Simulation summary

formula, symmetry, case, measured, method, remark, result
BiMnAlO5, "Pbam, no. 55", -, -, "r2SCAN+U with the gap of HSE06, with independent particles", -, extinction coefficient k of the film at 248 nm 0.85; thin-film refractive index (n) at λ = 248 nm 2.70
Ir3Zn, "P63/mmc, no. 194", spin-orbit: if heavy, -, "the Boltzmann equation for a metal (on r2SCAN's electron-phonon coupling, with PBEsol's spin-orbit correction)", -, "r2SCAN electron-phonon resistivity at 300 K, SOC-corrected where applicable 159.66 uOhm cm; r2SCAN electron-phonon resistivity at 300 K in the lowest-resistivity direction, including any SOC correction 147.32 uOhm cm; resistivity anisotropy ρ_max/ρ_min (r2SCAN, with any spin-orbit correction) 1.30; r2SCAN electron mean free path at 300 K, including any spin-orbit correction 1.0 nm; τ_Drude(300 K) 4.53 fs; ρ(300 K) for 8 nm × 8 nm wire (r2SCAN, SOC-corrected where applicable) 160.8 uOhm cm"
MgCrO4, Cmcm, -, -, the Bethe-Salpeter equation (on r2SCAN's bands), -, BSE binding energy of the lowest singlet exciton 1.994 eV; singlet–triplet energy gap ΔE_ST 515.7 meV; energy of the first non-dark singlet exciton relative to the lowest singlet 0.000 meV; E(first bright exciton) − E(S_1) 67 meV
YGa2, "P6/mmm, no. 191", -, "band gap = 0 eV (C32, a metal, no gap)", DFT (r2SCAN), -, calculated band gap 0.0 eV
BaAg2GeTe4, "I222, no. 23", -, -, r2SCAN+rVV10, -, atomic volume 32 Å³/atom
wurtz-stannite Ag2CdSiS4, -, -, -, "HSE06 with spin-orbit coupling where it matters, over all directions", -, effective mass of electrons 0.24 m_e
Mg3CdS4, P-43m, -, -, DFT (r2SCAN), -, compression modulus 60 GPa
Ba3AlO5, "Pnma, no. 62", -, -, DFT (r2SCAN), -, compression modulus 77 GPa
spinel MgSc2Te4, -, -, -, DFT (r2SCAN), -, compression modulus 47 GPa
Pr3ScO6, "R-3, no. 148", -, -, hybrid DFT (HSE06), -, atomic volume 16 Å³/atom
B1 baria, -, -, band gap = 4.0 eV (rocksalt), G0W0 with spin-orbit coupling, -, calculated band gap 3.9 eV
CaZn2Ge2, "I4/mmm, no. 139", -, -, DFT (r2SCAN), -, formation enthalpy -0.4 eV atom⁻¹
BiSc4Te3, "P63/mmc, no. 194", -, -, "r2SCAN, from the optical spectrum", -, free-carrier plasma frequency ω_p 2.84 eV
Ca2W3O8(100) surface, "Cm, no. 8", -, -, r2SCAN+rVV10, perhaps lowered by a distortion, surface energy γ 1.2 J/m^2
AgHg2InS4, "Pmn21, no. 31", -, -, DFT (r2SCAN), -, theoretical density 6.16 g/cm^3; energy above the convex hull of competing phases 18 meV/atom; E_coh 2.64 eV atom⁻¹
LiAlSnSe4, "I-4, no. 82", -, -, r2SCAN+rVV10, -, atomic volume 26 Å³/atom